Simulation summary

PET-OMat-S (machine-learned potential) predicts that Hf2Cd (I4/mmm) has a formation energy of -0.09 eV per atom.

GGA-PBEsol gives alpha-cristobalite SiO2 (P41212) a formation energy of -2.73 eV per atom. Measurements on it find a formation enthalpy of -3.142 eV/atom (α-cristobalite, 298 K).

GGA-PBEsol predicts that InGaScAlSe6 (Cm) (remark: doubtful: it includes the strain energy of another functional's geometry) has a formation energy of -0.79 eV per atom.

LDA gives YTiFe4 (F-43m) (remark: doubtful: it includes the strain energy of another functional's geometry) a formation energy of -0.18 eV per atom.